As2Te (P-3m1) was studied in r2SCAN+D4, where its calculated density equals 6.12 g/cm³, its energy above the convex hull of competing phases equals 53 meV/atom and its electronic DOS g(E_F) equals 0.05 per eV per atom.
Within r²SCAN, calcium-ferrite-type CaGa₂O₄ is found to have a calculated density of 5.63 g/cm³, an energy above the convex hull of competing phases of 8 meV/atom and an E_coh per atom of 5.18 eV atom⁻¹.
Within r2SCAN+rVV10, SnPtSc (P6̄2c) is found to have a calculated density of 10.32 g/cm³, an energy above the convex hull of competing phases of -103 meV/atom, an E_coh per atom of 5.70 eV atom⁻¹ and an electronic DOS g(E_F) of 0.42 per eV per atom.
Within vdW-DF-cx, GeAs₂Se₄ (R3̄m) is found to have a calculated density of 5.74 g/cm³ and an energy above the convex hull of competing phases of 1 meV/atom.
Al₄ZnLu₈O₁₈ (P2₁) (NM calculation) was studied in r²SCAN, where its calculated density equals 7.77 g/cm³ and its E_coh per atom equals 6.73 eV atom⁻¹.
Within r2SCAN+rVV10, In4SnBi4 (I4/m) is found to have a calculated density of 9.09 g/cm³, an energy above the convex hull of competing phases of 131 meV/atom, an E_coh per atom of 2.60 eV atom⁻¹ and an electronic DOS g(E_F) of 0.56 per eV per atom.
Within r2SCAN+rVV10, MnP-type nickel monosilicide (Pnma) is found to have a calculated density of 6.10 g/cm³, an energy above the convex hull of competing phases of -27 meV/atom, an E_coh per atom of 5.35 eV atom⁻¹ and an electronic DOS g(E_F) of 0.25 per eV per atom. Measurements on it find a density of 5.92 g/cm³ (orthorhombic, theoretical density).
Within r2SCAN+rVV10, Rb2Cu2SnTe4 (Fmm2) is found to have a calculated density of 5.59 g/cm³, an energy above the convex hull of competing phases of 25 meV/atom and an E_coh per atom of 3.17 eV atom⁻¹.